formula	symmetry	system	functional	remark	result
monoclinic GeN4Sn2	P21/m	(010)-oriented surface, 6.6 Å thin film	r2SCAN+D3(BJ)	-	electron affinity χ 5.4 eV
WMoS3Se	Cm	sheet, 2 layers	r2SCAN+D3(BJ)	doubtful	valence band maximum below the vacuum level 5.8 eV
Ga3PSb2	I-4m2	(100) surface, 6.3 Å film	r2SCAN+D3(BJ)	doubtful: it includes the strain energy of another functional's geometry	surface energy 0.8 J/m^2
rhombohedral GaInSe3	R3c	-	GGA-PBE	-	cell length a 6.806 Å; c 18.34 Å; density ρ 5.709 g/cm3; mean nearest-neighbor separation 2.576 Å; closest atom–atom distance 2.539 Å